First-principles data

crystal, system, theory, remark, result
the gas-phase ion-pair formation e⁻ + SiMe3Br → SiMe2Br⁺ + CH3⁻ + e⁻, -, ωB97M-V//ωB97X-D3(BJ), not checked against measurements, thermochemical threshold energy at 0 K 10.51 eV
amorphous phase of InGaZnO₄ (270 K/ps quench), "Zn atom (bonded to 4 O; 2.47 Å from the defect) at interstitial H (charge +1; as a hydroxyl; nearest metals Ga at 2.4 Å, Zn at 2.5 Å, Zn at 2.6 Å, In at 2.9 Å and Zn at 2.9 Å)", r²SCAN, such values missed their lab check; a learned potential made the glass; includes a lasting rearrangement of the glass, quadrupole coupling C_Q of ⁶⁷Zn -16.9 MHz; field-gradient asymmetry η 0.45
intermediate in the gas-phase formation of Mo(CH₃)Cl₃ and Al(CH₃)₂Cl from MoCl₄ and Al(CH₃)₃ via ligand exchange, "triplet state, old and new bonds both present", ωB97X-V, -, Mo-Al distance (additional bond between the two reactants) 2.68 Å; Mo-Al Mayer bond order (additional bond between the two reactants) 0.21; Mo-C distance (additional bond between the two reactants) 2.60 Å; Mo-C Mayer bond order (additional bond between the two reactants) 0.36; total Hirshfeld charge on the first reactant's atoms -0.15 e; net spin population on the first reactant's atoms 1.93
the reaction SiCl2SiCl3* → SiCl3* + SiCl2* on Si-terminated Mo3Si(110), -, rev-vdW-DF2, -, Si-Si distance in the transition state (breaking bond) 2.85 Å; magnitude of the transition state's imaginary frequency (rigid slab) 127 cm-1; net Bader charge on the adsorbate in the transition state -0.65 e; zero-point correction to the forward barrier -0.03 eV